Simulation summary

[r2SCAN-L] NbW7 (space group P4/mmm), +3.6% uniaxial strain along [110], other dimensions held: density of states within about 0.2 eV of the Fermi level = 0.370 states/eV per atom
[PBEsol] ordered Ta0.5Nb0.5Co (space group P2_1/m): density of states within about 0.2 eV of the Fermi level = 0.612 states/eV per atom
[SCAN] CaLaPd2As2 (space group P-3m1): density of states within about 0.2 eV of the Fermi level = 0.245 states/eV per atom
[rVV10] VNi2Se6 (space group C2/m), on the lattice of VNi2Te6: density of states within about 0.2 eV of the Fermi level = 0.596 states/eV per atom, spin polarisation near the Fermi level = 53.11 %, largest spin moment on one atom = 1.468 μB
[PBEsol+SOC] CaCoAs2 (space group P4/nmm), at 6 GPa: density of states within about 0.2 eV of the Fermi level = 0.751 states/eV per atom
[HSE06] hcp Sc (space group P63/mmc): density of states within about 0.2 eV of the Fermi level = 1.589 states/eV per atom, mean Fermi velocity = 2.917 10⁵ m/s
[r2SCAN+rVV10] SnReSe4 (space group C2/m): density of states within about 0.2 eV of the Fermi level = 0.418 states/eV per atom, spin polarisation near the Fermi level = 35.48 %, largest spin moment on one atom = 1.862 μB
[HSE06] PbSnZnSe3 (space group I4mm), at 2 GPa (remark: doubtful: the average over energy may be far from the value at the Fermi level itself, and can even change the other way): density of states within about 0.2 eV of the Fermi level = 0.064 states/eV per atom
[PBEsol] AgZn5 (space group P4/mmm): density of states within about 0.2 eV of the Fermi level = 0.270 states/eV per atom
[SOGGA] WSnSeS3, sheet, on the lattice of WReSeS3: density of states within about 0.2 eV of the Fermi level = 0.457 states/eV per atom
[PBEsol] Fe2Pd4SeS3 (space group Cm): density of states within about 0.2 eV of the Fermi level = 0.497 states/eV per atom
[HISS] SrRh2Se6 (space group P-31m): density of states within about 0.2 eV of the Fermi level = 0.303 states/eV per atom